{"compound": "vapor-phase conversion of Sn(CH3)4 and OH into Sn(CH2)(CH3)3 and H2O by an abstraction mechanism", "method": "ωB97X-D3(BJ)", "Hirshfeld charge on the Sn in the first product [e]": 0.51, "O-H distance (new bond in the second product) [Å]": 0.96, "O-H Mayer bond order (new bond in the second product)": 1.00, "Hirshfeld charge on the O in the second product [e]": -0.33}